Computed values

compound & symmetry & system & functional & remark & result \\
\hline
Ga2B2N3P & R3m & - & HSE06 & - & calculated band gap 1.78 eV \\
n = 3 Ruddlesden–Popper Ti3Sr4O10 & - & +1.5% shear strain between [110] and [001] & PBEsol & - & energy relative to the unstrained cell 0.760 meV/atom; shear stress 1.290 GPa \\
Nb2CrZrC4 & No. 12 & - & PBEsol & - & mean distance from the Zr site to its 6 nearest neighbours 2.261 Å \\
Bi3Tl3Te5Se & No. 8 & - & HISS & - & calculated smallest direct gap 1.001 eV; hole mass (harmonic mean over directions) 0.203 m_e \\
GaPd6Ba2As & No. 166 & - & r²SCAN & doubtful: the average over energy may be far from the value at the Fermi level itself, and can even change the other way & density of states within about 0.2 eV of the Fermi level 0.291 states/eV per atom \\
Al6Cu2IrPt & No. 156 & - & GAM & - & density of states within about 0.2 eV of the Fermi level 0.218 states/eV per atom \\
RhZnTe & No. 216 & - & WC & - & formation energy -0.28 eV per atom \\
Ni3VTi2 & No. 166 & -1% uniaxial strain along [1-100] & PBEsol & - & volume 12.6 Å³ per atom \\
GaIn3PAs3 & No. 8 & +2% biaxial strain in the (001) plane & r²SCAN & - & lattice constant a 14.23 Å; lattice constant b 4.288 Å; lattice constant c 7.187 Å; density 5.167 g/cm³; mean distance to the nearest neighbour 2.537 Å; shortest distance from P to its first shell of neighbours 2.406 Å \\
SnAg4La5 & No. 123 & on the lattice of La5Ag4Al & OFR2 & - & calculated band gap 0.00 eV \\
Cs2SrSnGeSe4 & Cm & - & evGW0@r2SCAN & - & calculated band gap 1.78 eV \\
Al5CuCo4 & No. 166 & +3% biaxial strain in the (0001) plane & r²SCAN & - & strain normal to the (0001) plane -1.228 % \\